r²SCAN run on Ti2HfNb2C5 (space group R3m, rhombohedral), tungsten substituting for niobium (site 2 of 2), 1 in 8 finished: DOS within ~0.4 eV of EF = 0.265 states/eV per atom
PBEsol run on Pt3Ni5 (space group Cmmm, orthorhombic), palladium substituting for platinum (next to 8 Ni and 4 Pt), 1 in 12 finished: DOS within ~0.4 eV of EF = 1.509 states/eV per atom, spin polarization ratio near the Fermi energy = -44.00 %, total spin moment per cell = 17.43 Bohr magnetons, largest local magnetic moment (spin contribution) = 0.716 Bohr magnetons
PBEsol run on SrRuPb2O6 (space group P21/c) finished: DOS within ~0.4 eV of EF = 0.373 states/eV per atom, spin polarization ratio near the Fermi energy = 12.57 %, G_VRH = 34.05 GPa, VRH Young's modulus = 91.06 GPa, largest local magnetic moment (spin contribution) = 0.997 Bohr magnetons, Poisson's ratio (Hill) = 0.337
optPBE-vdW run on Ca2FeIrO6 (space group C2/m, monoclinic), neutral vacancy on the oxygen sublattice (3-fold site), 40-atom cell (remark: not the ground state; doubtful) finished: DOS within ~0.4 eV of EF = 0.584 states/eV per atom, spin polarization ratio near the Fermi energy = 26.15 %, total spin moment per cell = 12.72 Bohr magnetons, largest local magnetic moment (spin contribution) = 3.478 Bohr magnetons
r²SCAN+rVV10 run on Sr2Pd3ZnSi4 (space group C222, orthorhombic), nickel substituting for palladium (4-fold site), 1 in 9 finished: DOS within ~0.4 eV of EF = 0.392 states/eV per atom
TASK run on Hf2Ir2Co2ZnIn (space group P-4m2, tetragonal) finished: DOS within ~0.4 eV of EF = 0.382 states/eV per atom, spin polarization ratio near the Fermi energy = 9.38 %, largest local magnetic moment (spin contribution) = 1.235 Bohr magnetons
optB88-vdW run on antiperovskite Ni3InN finished: DOS within ~0.4 eV of EF = 0.454 states/eV per atom
HSE06 run on Sn3Ge7Si2 (space group P3m1), Bi substituting for Sn (next to 1 Ge and 3 Sn), 1 in 9 finished: DOS within ~0.4 eV of EF = 0.178 states/eV per atom
SOGGA11 run on Ti3TaC (space group C2/m, monoclinic) finished: DOS within ~0.4 eV of EF = 0.971 states/eV per atom
PBEsol run on D022 NbPd3 (space group I4/mmm, tetragonal), zinc substituting for niobium, 1 in 9 finished: DOS within ~0.4 eV of EF = 0.509 states/eV per atom
HSE06 run on aluminum diboride (space group P6/mmm, hexagonal), manganese substituting for aluminum, 1 in 24 finished: DOS within ~0.4 eV of EF = 0.111 states/eV per atom, spin polarization ratio near the Fermi energy = -1.61 %, total spin moment per cell = 3.957 Bohr magnetons, largest local magnetic moment (spin contribution) = 3.968 Bohr magnetons
vdW-DF2 run on Y4InSnC2 (space group P-6m2, hexagonal), germanium substituting for indium, 1 in 4 finished: DOS within ~0.4 eV of EF = 0.466 states/eV per atom
r²SCAN run on Nb3S4 (space group P63/m, hexagonal), iridium substituting for niobium, 1 in 12 finished: DOS within ~0.4 eV of EF = 0.385 states/eV per atom
HSE06 run on Ru2Rh3Co5 (space group P3m1, trigonal) finished: DOS within ~0.4 eV of EF = 0.575 states/eV per atom, spin polarization ratio near the Fermi energy = -6.22 %, largest local magnetic moment (spin contribution) = 2.314 Bohr magnetons
r²SCAN run on Zr2TiC3 (space group I4/mmm, tetragonal), neutral interstitial hydrogen, 30-atom cell finished: DOS within ~0.4 eV of EF = 0.154 states/eV per atom
rev-vdW-DF2 run on barium disilicide (space group P6/mmm, hexagonal), cesium substituting for barium, 6.25% Cs finished: DOS within ~0.4 eV of EF = 0.470 states/eV per atom
r²SCAN+rVV10 run on Ni12CrGe5 (space group P-62m, hexagonal), middle pair finished: DOS within ~0.4 eV of EF = 0.632 states/eV per atom, spin polarization ratio near the Fermi energy = 6.13 %, total spin moment per cell = 8.577 Bohr magnetons, largest local magnetic moment (spin contribution) = 2.882 Bohr magnetons, energy change ΔE on forming the pair from isolated defects = -0.141 eV
rev-vdW-DF2 run on Ba2BiSb3 (space group C2/m, monoclinic) finished: DOS within ~0.4 eV of EF = 0.462 states/eV per atom
PBEsol run on NbRhP (space group Pnma, orthorhombic), neutral interstitial oxygen, 24-atom cell finished: DOS within ~0.4 eV of EF = 0.554 states/eV per atom
SOGGA11 run on ZrRhCuSi2 (space group I-4m2, tetragonal), silver substituting for copper, 1 in 5 finished: DOS within ~0.4 eV of EF = 0.527 states/eV per atom
r²SCAN+SOC run on TiRuPtAl (space group P4mm, tetragonal) finished: DOS within ~0.4 eV of EF = 0.521 states/eV per atom
PBEsol run on NbPt9Zn2 (space group P4/mmm, tetragonal) finished: DOS within ~0.4 eV of EF = 0.598 states/eV per atom
HISS run on SrMg8Ir4 (space group I4/mmm, tetragonal), neutral vacancy on the iridium sublattice, 52-atom cell (remark: doubtful: the cell's symmetry or starting geometry may have kept it from a lower structure) finished: DOS within ~0.4 eV of EF = 0.407 states/eV per atom
HSE06 run on HfZrGe2As2 (space group P4mm, tetragonal) finished: DOS within ~0.4 eV of EF = 0.257 states/eV per atom
r²SCAN run on Lu12AsPS8 (space group Amm2, orthorhombic) finished: DOS within ~0.4 eV of EF = 0.473 states/eV per atom
PBEsol run on Sc4AlBiN2 (space group Amm2, orthorhombic) finished: DOS within ~0.4 eV of EF = 0.496 states/eV per atom
PBEsol run on A15 Mo3Ge, cobalt substituting for germanium, 12.5% Co finished: DOS within ~0.4 eV of EF = 0.572 states/eV per atom
PBEsol run on TiPt6Sn (space group P4/mmm), In substituting for Sn, 1 in 4 finished: DOS within ~0.4 eV of EF = 0.422 states/eV per atom
r²SCAN+SOC run on Rh2Zn4GeSi (space group P-6m2), neutral Rh vacancy (next to 3 Ge and 8 Zn), 32-atom cell finished: DOS within ~0.4 eV of EF = 0.210 states/eV per atom
r²SCAN+rVV10 run on RuCoNi2Al4 (space group P4/mmm), neutral Al vacancy, 32-atom cell finished: DOS within ~0.4 eV of EF = 0.306 states/eV per atom, spin polarization ratio near the Fermi energy = 17.79 %, total spin moment per cell = 3.108 Bohr magnetons, largest local magnetic moment (spin contribution) = 0.951 Bohr magnetons
HSEsol run on RuCo2CuAl4 (space group R-3m, rhombohedral), neutral vacancy on the cobalt sublattice, 32-atom cell finished: DOS within ~0.4 eV of EF = 0.360 states/eV per atom
LDA+U run on Ba3LaFe2O9 (space group P-3m1, trigonal), neutral vacancy on the barium sublattice (12-fold site), 30-atom cell finished: DOS within ~0.4 eV of EF = 0.356 states/eV per atom, spin polarization ratio near the Fermi energy = 14.84 %, total spin moment per cell = 13.52 Bohr magnetons, largest local magnetic moment (spin contribution) = 3.068 Bohr magnetons